{"formula": "gaseous BH2(SiMe3)⁻", "case": "doublet, anion of: (trimethylsilyl)borane", "xc": "ωB97X-D3(BJ)", "ZPVE [eV]": 3.487}
{"formula": "gaseous Zr(NMe2)(OH)⁺", "case": "doublet, cation of: (dimethylamido)(hydroxo)zirconium", "xc": "ωB97X-D3(BJ)", "ZPVE [eV]": 2.592}
{"formula": "gaseous GeF4(py)", "case": "name: tetrafluoro(pyridine)germanium", "xc": "ωB97X-D3(BJ)", "ZPVE [eV]": 2.789}
{"formula": "gaseous CHF2I⁺", "case": "doublet, cation of: difluoroiodomethane", "xc": "ωB97X-D3(BJ)", "ZPVE [eV]": 0.602, "lowest vibrational frequency in the harmonic approximation [cm^-1]": 171, "max. harmonic vib. freq. [cm^-1]": 3181}
{"formula": "gaseous WOF4", "case": "name: tetrafluorooxotungsten", "xc": "ωB97X-D3(BJ)", "ZPVE [eV]": 0.353, "lowest vibrational frequency in the harmonic approximation [cm^-1]": 96, "max. harmonic vib. freq. [cm^-1]": 1126}
{"formula": "gaseous NbCl3⁻", "case": "quartet, anion of: niobium trichloride", "xc": "ωB97X-D3(BJ)", "ZPVE [eV]": 0.076}
{"formula": "gaseous Rh(acac)(chd)⁺", "case": "doublet, cation of: (acetylacetonato)(1,3-cyclohexadiene)rhodium", "xc": "ωB97X-D3(BJ)", "ZPVE [eV]": 6.549}
{"formula": "gaseous SnCl3(NiPr2)⁻", "case": "doublet, anion of: trichloro(diisopropylamido)tin", "xc": "ωB97X-D3(BJ)", "ZPVE [eV]": 5.395}
{"formula": "gaseous CS⁺", "case": "doublet, cation of: carbon monosulfide", "xc": "ωB97X-D3(BJ)", "ZPVE [eV]": 0.091, "vibrational constant ωe [cm^-1]": 1471}
{"formula": "gaseous TeHCl", "case": "name: chlorohydridotellurium", "xc": "ωB97X-D3(BJ)", "ZPVE [eV]": 0.204}
{"formula": "gaseous InBr3(PMe3)", "case": "name: tribromo(trimethylphosphine)indium", "xc": "ωB97X-D3(BJ)", "ZPVE [eV]": 3.203}
{"formula": "gaseous CHF2CHF⁺", "case": "singlet, cation of: 1,2,2-trifluoroethyl radical", "xc": "ωB97X-D3(BJ)", "ZPVE [eV]": 1.107, "lowest vibrational frequency in the harmonic approximation [cm^-1]": 63, "max. harmonic vib. freq. [cm^-1]": 3126}